CO$_2$ on mono-Cl-terminated Ge(100)-(2×1), both dimer atoms carrying one Cl each, not dissociated, surface concentration 0.78E14 cm-2 by r2SCAN+rVV10 => shortest nonbonded distance from O of the adsorbed species to Ge of the substrate surface 3.10 Å, largest adsorption-induced change in C-O bond length 0.008 Å